First-principles data

tetragonal GaCu2Ni5 (I4/mmm, #139), neutral Ga vacancy, 32-atom cell by r²SCAN+rVV10 => density of states within about 0.4 eV of the Fermi level 0.823 states/eV per atom, spin polarisation near the Fermi level -48.48 %, net spin moment of the cell 7.906 μB, largest spin moment on one atom 0.599 μB
tetragonal Au2RuY3 (P4/mmm, #123), neutral Au vacancy, 24-atom cell by PBEsol => density of states within about 0.4 eV of the Fermi level 0.643 states/eV per atom
triclinic Pd2F5 (P-1, #2), neutral Pd vacancy (site 2 of 2), 28-atom cell by HISS (remark: doubtful: the result may owe much to the strain of another method's geometry) => density of states within about 0.4 eV of the Fermi level 0.184 states/eV per atom
orthorhombic SnGe11 (C222, #21), Ga replacing Sn, 1 in 4 by PBEsol => density of states within about 0.4 eV of the Fermi level 0.110 states/eV per atom
trigonal ZnLaMg (P31m, #157) by r2SCAN => density of states within about 0.4 eV of the Fermi level 0.812 states/eV per atom
tetragonal AuNiPd2 (P4/mmm, #123) by r²SCAN-L => density of states within about 0.4 eV of the Fermi level 0.886 states/eV per atom, spin polarisation near the Fermi level -58.80 %, largest spin moment on one atom 0.950 μB
cubic CuFr2F6 (Fm-3m, #225), O replacing F, 1 in 24 by r2SCAN (remark: doubtful: the cells may differ in a second way, such as a distortion that only some of them made, so their differences needn't come from the stated change) => density of states within about 0.4 eV of the Fermi level 0.288 states/eV per atom
trigonal CrTa2C3 (P-3m1, #164) by PBEsol => density of states within about 0.4 eV of the Fermi level 0.478 states/eV per atom, spin polarisation near the Fermi level 25.93 %, largest spin moment on one atom 1.580 μB
alpha-tungsten monocarbide, Mg replacing W, 4.17% Mg by r2SCAN => density of states within about 0.4 eV of the Fermi level 0.234 states/eV per atom
cubic RhMn4Ta (F-43m, #216), Ni replacing Rh, 1 in 4 by rMS-RPBEl (remark: doubtful: the average over energy may be far from the value at the Fermi level itself, and can even change the other way) => density of states within about 0.4 eV of the Fermi level 1.224 states/eV per atom
orthorhombic SnAu3La3Mg2 (Amm2, #38), Zn replacing Mg, 1 in 8 by PBEsol => density of states within about 0.4 eV of the Fermi level 0.643 states/eV per atom
C15 TiCo2 (Fd-3m), Ga substituting for Co, 25% Ga by AM05 (remark: doubtful: the average over energy may be far from the value at the Fermi level itself, and can even change the other way) => density of states within about 0.4 eV of the Fermi level 1.276 states/eV per atom